monoclinic Mg3S2Se (Cc), neutral selenium-on-magnesium antisite (SeMg) (site 1 of 3), cell size N_atoms = 48
functional: HSE06
calculated largest energy gap near the Fermi level: 2.377 eV
calculated energy gap between occupied and unoccupied states: 2.377 eV

triclinic S3Sb2 (P-1), lead on the antimony site (PbSb) (site 3 of 4), 1 in every 16 substituted
functional: rVV10
remark: doubtful: the cells may differ in a second way, such as a distortion that only some of them made, so their differences needn't come from the stated change
calculated largest energy gap near the Fermi level: 1.272 eV
measured: undoped S3Sb2 (antimonite, Pnma): band gap = 1.7 eV